Calculated properties

| Crystal | Symmetry | System | Theory | Remark | Result |
|---|---|---|---|---|---|
| Mo3Al | Pm-3n | stoichiometric crystal | PBEsol + transition-state theory with r2SCAN vibrations | the same calculation in r2SCAN missed its lab check on diffusion in compounds; a lower path may exist | Ea of the net-transport (non-tracer) diffusivity of Mo at 300 °C 4.80 eV; lg D of Mo at 100 °C, mass-transport diffusivity rather than tracer diffusivity, D in cm² s⁻¹ -65.7; lg D of Mo at 300 °C, mass-transport diffusivity rather than tracer diffusivity, D in cm² s⁻¹ -43.0; lg D of Mo at 400 °C, mass-transport diffusivity rather than tracer diffusivity, D in cm² s⁻¹ -36.8 |
| Mo3Si | Pm-3n | 0.2 at.% excess Si | RPBE + transition-state theory with r2SCAN vibrations | the same calculation in r2SCAN missed its lab check on diffusion in compounds; a lower path may exist | Ea of the net-transport (non-tracer) diffusivity of Mo at 300 °C 2.68 eV; lg D of Mo at 100 °C, mass-transport diffusivity rather than tracer diffusivity, D in cm² s⁻¹ -39.0; lg D of Mo at 300 °C, mass-transport diffusivity rather than tracer diffusivity, D in cm² s⁻¹ -26.4; lg D of Mo at 400 °C, mass-transport diffusivity rather than tracer diffusivity, D in cm² s⁻¹ -22.9 |
| Al5Mo | R-3c | stoichiometric crystal | PBEsol + transition-state theory with r2SCAN vibrations | the same calculation in r2SCAN missed its lab check on diffusion in compounds; a lower path may exist | Ea(Mo, ∥ c, 300 °C) for net transport, non-tracer 5.23 eV; log₁₀ of the c-axis Mo diffusivity for net mass transport (not the tracer diffusivity) in cm²/s at 100 °C -68.7; log₁₀ of the c-axis Mo diffusivity for net mass transport (not the tracer diffusivity) in cm²/s at 300 °C -44.1; log₁₀ of the c-axis Mo diffusivity for net mass transport (not the tracer diffusivity) in cm²/s at 400 °C -37.3 |
| Mo5Si3 | I4/mcm | 0.2 at.% excess Mo | RPBE + transition-state theory with r2SCAN vibrations | the same calculation in r2SCAN missed its lab check on diffusion in compounds; a lower path may exist | Ea(Mo, ∥ c, 300 °C) for net transport, non-tracer 3.33 eV; log₁₀ of the c-axis Mo diffusivity for net mass transport (not the tracer diffusivity) in cm²/s at 100 °C -45.1; log₁₀ of the c-axis Mo diffusivity for net mass transport (not the tracer diffusivity) in cm²/s at 300 °C -29.4; log₁₀ of the c-axis Mo diffusivity for net mass transport (not the tracer diffusivity) in cm²/s at 400 °C -25.1 |
| Al8Mo3 | C2/m | stoichiometric crystal, cell with β = 101° | r2SCAN + transition-state theory with r2SCAN vibrations | this method missed its lab check on diffusion in compounds; a lower path may exist | Ea(Mo, ∥ c, 300 °C) for net transport, non-tracer 5.28 eV; log₁₀ of the c-axis Mo diffusivity for net mass transport (not the tracer diffusivity) in cm²/s at 100 °C -71.8; log₁₀ of the c-axis Mo diffusivity for net mass transport (not the tracer diffusivity) in cm²/s at 300 °C -47.0; log₁₀ of the c-axis Mo diffusivity for net mass transport (not the tracer diffusivity) in cm²/s at 400 °C -40.1; Arrhenius pre-exponential term for net Mo transport diffusivity along [001], not tracer diffusivity 0.3 cm²/s; activation volume ΔV* of the net-transport diffusion coefficient of Mo along c (not the tracer coefficient) 1.48 atomic volumes |